compound, space group, system, functional, result
4H-carborundum, No. 186, "Os_Si, 4H, Q = +2, total spin 1, on Si_k, approximately C_3v site symmetry", DD-PBE0 on HSE06 geometries, sum of C atomic spin populations 0.50 electrons; sum of Os atomic spin populations 1.13 electrons; sum of Si atomic spin populations 0.37 electrons
bixbyite diindium trioxide, No. 206, "nearest-neighbor C_O–Ti_In pair, S = 1/2 center of charge +2 and roughly C1 symmetry, on the In site coordinated by 6 O at 2.19 Å on average", HSE, sum of C atomic spin populations 0.57 electrons; sum of In atomic spin populations 0.10 electrons; sum of O atomic spin populations 0.32 electrons; sum of Ti atomic spin populations 0.01 electrons